First-principles data

Q: What does DFT (PBE) give for LaNaSeTe (R3m, rhombohedral)?
A: The E<sub>f</sub> is -1.57 eV/atom.

Q: What does DFT (PBEsol) give for CsF<sub>6</sub>ScTl<sub>2</sub> (I4/m, tetragonal)?
A: The mean atomic volume is 19.8 A^3/atom.

Q: What does DFT (PBEsol) give for Pt4GeSi3 (Pmn21) (+3.6% biaxial strain in the (010) plane, other dimensions held)?
A: The mean NN distance is 2.437 Å, the minimum first-shell distance around Ge is 2.519 Å and the first-shell Ge bond distance (max.) is 3.017 Å.

Task: estimate the HSE06@PBE result for Ga3P2N (Cc) (+1% uniaxial strain along [100]).
Answer: theoretical band gap 1.91 eV